Calculated properties

At the r²SCAN with half a core hole level, an O atom (neighbours Zn at 1.91 Å (which has 4 O), Ga at 1.94 Å (5 O), In at 2.06 Å (5 O)) in reduced-density amorphous InGaZnO₄ (ρ = 5.53 g cm⁻³) (quenched structure 1, no defects, broadening of 1 eV, energy axis shifted so the ZnO peak matches experiment) (remark: not checked against measurements; a learned potential made the glass) shows a peak cross-section of the O K-edge absorption (1st of 4 peaks) of 0.93 Mb, a peak cross-section of the O K-edge absorption (2nd of 4 peaks) of 1.05 Mb, a peak cross-section of the O K-edge absorption (3rd of 4 peaks) of 0.79 Mb and a peak cross-section of the O K-edge absorption (4th of 4 peaks) of 0.49 Mb.